Simulation summary

formula  case  method  remark  result
borophosphosilicate glass with a 3:2:14 molar ratio of boron to phosphorus to silicon (model composition Si28B6P4O75)  reaction B-O + HCl → B-Cl + H-O of one molecule with one B-O bond, mean over 3 typical bonds  r2SCAN on r2SCAN+rVV10 geometries  the same calculation in r2SCAN+rVV10 missed its lab check on reaction energies; the glass is a bond-switching model; at some sites the attacked bond doesn't fully break  product-state energy with the free molecule plus empty glass as the zero of energy (negative = more stable) 0.73 eV
dissociation of Al(N(CH3)2)2(acac)* into Al(N(CH3)2)(acac)* and N(CH3)2* on Al/Sc-terminated Al3Sc(111)  acac: acetylacetonate  r2SCAN+rVV10//rev-vdW-DF2  this method puts whole depositions too far uphill  reaction energy relative to isolated adsorbed species, without coadsorbate interactions 0.00 eV
reaction iPr-amd* → CH3CH(CH3)NC(CH3)NC(CH3)CH3* + H* on Al/Ni-terminated NiAl(110)  iPr-amd: N,N'-diisopropylacetamidinate  r2SCAN+rVV10//rev-vdW-DF2  not checked against measurements  reaction energy relative to isolated adsorbed species, without coadsorbate interactions 0.32 eV
dissociation of adsorbed SiH3SiH into adsorbed SiH3 and SiH on the Si-terminated TaSi2(10-12) surface  -  RPBE//rev-vdW-DF2  not checked against measurements  reaction energy relative to isolated adsorbed species, without coadsorbate interactions -0.26 eV
cyclo[CCCHCHCCCHCH](a) → CHCHCCCHCHCC(a) step on an IrAl(110) slab with mixed Al–Ir termination  -  rev-vdW-DF2  not checked against measurements  reaction energy relative to isolated adsorbed species, without coadsorbate interactions 0.17 eV
SiF4* dissociation to SiF3* + F* at the (111) surface of iridium  -  optB88-vdW//rev-vdW-DF2  not checked against measurements  reaction energy relative to isolated adsorbed species, without coadsorbate interactions 0.51 eV
the reaction Mo(C2H4)Cl3* → MoCl3* + C2H4* on Mo(110)  -  optB88-vdW//rev-vdW-DF2  this method puts whole depositions too far uphill  reaction energy relative to isolated adsorbed species, without coadsorbate interactions 0.50 eV
reaction Rh(Me-amd)* → Rh* + Me-amd* on Al/Rh-terminated RhAl(110)  Me-amd: N,N'-dimethylacetamidinate  optB88-vdW//rev-vdW-DF2  this method puts whole depositions too far uphill  reaction energy relative to isolated adsorbed species, without coadsorbate interactions -0.11 eV
reaction SiN(CH3)2* → N(CH3)2* + Si* on Si-terminated tetragonal MoSi2(112)  -  rev-vdW-DF2  not checked against measurements  reaction energy relative to isolated adsorbed species, without coadsorbate interactions -0.44 eV
aminated monoclinic HfO2(001) surface carrying 3.8 μ-NH2 and 3.8 μ-OH groups per nm²  etch step *Hf + *OH + HF(g) → *Hf-F + H2O(g) (HF turning OH into H2O), 1.06 nm² cell  ωB97M-V//r2SCAN+rVV10  not checked against measurements; other bonds change too; the surface is metastable, as it has a lower form  energy of reaction between the separated reactants and the separated products -0.29 eV; reaction energy from the separated reactants to the adsorbed products, before desorption -0.66 eV; reaction energy of the product desorption step 0.37 eV
elementary step H2(ads) + Cl(ads) → HCl(ads) + H(ads) on Co(0001)  -  optB88-vdW//rev-vdW-DF2  not checked against measurements  reaction energy relative to isolated adsorbed species, without coadsorbate interactions 0.99 eV
Au(111) at a terrace loading of 3.4 Cl/nm²  etch step *AuCl + *Cl → AuCl2(g) (the Au is an adatom, and takes Cl from the terrace), 1.16 nm² cell  r2SCAN+rVV10  not checked against measurements  surface reaction energy before product desorption -0.54 eV; E(adsorbed product, lowest form found) − E(reactant state) -0.65 eV
bare Cu(111) surface  reaction HfCp2Cl2 → Hf(C5H5)Cl2* + C5H5* (HfCp2Cl2 = dichlorobis(cyclopentadienyl)hafnium), 0.88 nm² cell  r2SCAN+rVV10  not checked against measurements  reaction energy from the separated reactants to the adsorbed products -1.23 eV
carbon-depositing step CCCCC* → CCCC* + C* on silicon-terminated CoSi2(111)  -  rev-vdW-DF2  not checked against measurements; the surface itself rearranges  reaction energy relative to isolated adsorbed species, without coadsorbate interactions 1.01 eV
BF3* dissociation to BF2* + F* at the (110) surface of tungsten  -  rev-vdW-DF2  not checked against measurements  reaction energy relative to isolated adsorbed species, without coadsorbate interactions 0.15 eV
CH3NHCH2CH2N(CH3)CH3* → CH3N(CH3)CH2CH2NCH3* + H* on Ni/Si-terminated NiSi(111)  -  RPBE//rev-vdW-DF2  not checked against measurements  reaction energy relative to isolated adsorbed species, without coadsorbate interactions -0.74 eV
reaction Rh(C2H4)2(acac)* + O* → Rh(CH3C(O)CHC(CH2)O)(C2H4)2* + OH* on Rh(211)  acac: acetylacetonate  optB88-vdW//rev-vdW-DF2  this method puts whole depositions too far uphill  reaction energy relative to isolated adsorbed species, without coadsorbate interactions -1.33 eV
amorphous Si3N4  reaction Si-N + H2S → Si-SH + H-N of one molecule with one Si-N bond, mean over 3 typical bonds  rev-vdW-DF2 on r2SCAN+rVV10 geometries  the same calculation in r2SCAN+rVV10 missed its lab check on reaction energies; a learned potential made the glass; many such bonds gave no path; at some sites the attacked bond doesn't fully break  product-state energy with the free molecule plus empty glass as the zero of energy (negative = more stable) 2.93 eV
dissociation of adsorbed AlH(CH3)2F into adsorbed AlH(CH3)F and CH3 on the Al-terminated Al3Ti(110) surface  -  rev-vdW-DF2  this method puts whole depositions too far uphill  reaction energy relative to isolated adsorbed species, without coadsorbate interactions -0.04 eV
mono-F-terminated Si(111), one F per top-layer Si  etch step (*Si)2SiF2 → the surface without it + SiF2(g) (SiF2 leaving; once the site has reacted with 1 F2), 1.15 nm² cell  HSE06-D3(BJ)//r2SCAN+rVV10  not checked against measurements; an adsorbed atom starts beneath the surface; other bonds change too  surface reaction energy before product desorption 2.32 eV
bare Ru(0001) surface  reaction Ru(tmm)(CO)3 → Ru(tmm)(CO)2* + CO* (Ru(tmm)(CO)3 = tricarbonyl(trimethylenemethane)ruthenium) at a full inhibitor layer of iodoethane (bound by EtI → C2H4* + I* + ½ H2; 2.5 per nm²), 1.57 nm² cell  optB88-vdW//r2SCAN+rVV10  not checked against measurements; the inhibitors move aside, over an unknown barrier  reaction energy from the separated reactants to the adsorbed products -0.84 eV
decomposition of Ir(CH2CCH2)* to Ir* + CH2CCH2* over silicon-terminated IrSi(011) (indexed with b < a < c)  -  RPBE//rev-vdW-DF2  this method puts whole depositions too far uphill  reaction energy relative to isolated adsorbed species, without coadsorbate interactions 0.63 eV
CH3NH2* → CH2NH2* + H* on Al/Co-terminated CoAl(110)  -  r2SCAN+rVV10//rev-vdW-DF2  not checked against measurements; the slab's lower magnetic state isn't used  reaction energy relative to isolated adsorbed species, without coadsorbate interactions -0.27 eV
bare TiN(100)  reaction [C2H3O2]* + MoO2Br2 → Br* + [C2H3O2]MoO2Br* at a full inhibitor layer of acetic acid (bound by AcOH → C2H3O2* + ½ H2; 5.6 per nm²), 1.78 nm² cell  rev-vdW-DF2//r2SCAN+rVV10  not checked against measurements; in the adsorbed product the ligand only bridges to the surface  reaction energy from the separated reactants to the adsorbed products 0.03 eV
HBr_ads + O_ads -> OH_ads + Br_ads on Mo5Si3(110) (Si-terminated)  -  r2SCAN+rVV10//rev-vdW-DF2  not checked against measurements  reaction energy relative to isolated adsorbed species, without coadsorbate interactions -1.42 eV
the reaction SiI2OH* → SiI2* + OH* on Ru/Si-terminated CsCl-type RuSi(110)  -  optB88-vdW//rev-vdW-DF2  not checked against measurements  reaction energy relative to isolated adsorbed species, without coadsorbate interactions 1.02 eV
organosilicate glass (SiCOH) with two methyl groups to three Si (modelled as Si27C18O45H54)  reaction Si-CH3 + NH3 → Si-NH2 + CH4 of one molecule with one Si-CH3 bond, at one 1.83 Å bond picked as typical, with the attacked Si bonded to 3 O and 1 C, and the leaving C to 3 H and 1 Si at angles of 108°, 111° and 113° to the bond  rev-vdW-DF2 on r2SCAN+rVV10 geometries  the same calculation in r2SCAN+rVV10 missed its lab check on reaction energies; the glass is a bond-switching model  ΔE_rxn (vs. free molecule + empty glass, by-product removed to the gas phase, negative = favourable) -0.73 eV
dissociation of adsorbed SiF3N(CH3)2 into adsorbed N(CH3)2 and SiF3 on the Si-terminated Mo3Si(110) surface  -  RPBE//rev-vdW-DF2  not checked against measurements  reaction energy relative to isolated adsorbed species, without coadsorbate interactions -0.35 eV
otherwise H-terminated Ge(001)-(2×1)  reaction SiH2(g) → SiH2* (addition to dangling bonds; the Si atom bridges the two sites) at the two atoms of one dimer (bare Ge and bare Ge), 2.56 nm² cell  rev-vdW-DF2//r2SCAN+rVV10  not checked against measurements; a structure isn't fully relaxed  reaction energy with the separated reactants as the zero of energy, to the product -2.76 eV
(010) surface of fluorinated β-Ga2O3, 11.6 F atoms/nm²  ligand transfer F* + Al(CH3)3 → CH3* + AlF(CH3)2, which hands CH3 to a top Ga atom (originally bonded to 3 F and 2 O), 1.37 nm² cell  ωB97M-V//r2SCAN+rVV10  not checked against measurements; the surface is metastable, as it has a lower form  energy of reaction between the separated reactants and the separated products -1.11 eV; reaction energy from the separated reactants to the adsorbed products, before desorption -2.85 eV; reaction energy of the product desorption step 1.73 eV
Cu2O(100) with 5.6 bridging OH per nm² (a model of copper's native oxide)  reaction Hf(OtBu)4 → Hf(OtBu)3* + OtBu* (with further changes of bonds; Hf(OtBu)4 = tetrakis(tert-butoxo)hafnium), 1.43 nm² cell  HSE06-D3(BJ)//r2SCAN+rVV10  not checked against measurements; other bonds change too  reaction energy from the separated reactants to the adsorbed products, with the surface annealed -1.50 eV
NiO(100) at zero adsorbate coverage  etch step Br2(g) → 2 Br (each on 1 Ni) (Br2 breaking its Br-Br bond), 1.38 nm² cell  HSE06-D3(BJ)//r2SCAN+rVV10  not checked against measurements; a structure isn't fully relaxed; no Hubbard U  reaction energy with the separated reactants as the zero of energy -0.56 eV